Computed values

Calculations on Ge2In2STe4 [P-3m1] (on the lattice of Sn2In2STe4) with HSE06 hybrid DFT yield a calculated band gap of 0.32 eV. Calculations on SnMg₂GeN₄ [#31] (under uniaxial strain of -1.5% in the [100] direction, other dimensions fixed) with HSE06 hybrid DFT yield a calculated band gap of 2.86 eV. Calculations on IrTeS₂ [#12] with HSE06 hybrid DFT yield a calculated band gap of 0.00 eV. With WC, we obtain for AlIn₂P₂As [#164] a calculated band gap of 0.00 eV. Calculations on ScIn2N3 [Immm] with r2SCANh yield a calculated band gap of 1.95 eV. Calculations on CsK2AgO2 [I4/mmm] with HSE06 hybrid DFT yield a calculated band gap of 2.77 eV. Calculations on SnMo₅ [#10] with r2SCAN meta-GGA yield a calculated band gap of 0.00 eV. Calculations on Cs4AuCuAs2 [C2/m] (-0.75% uniaxial strain along [100]) with HISS yield a calculated band gap of 1.71 eV.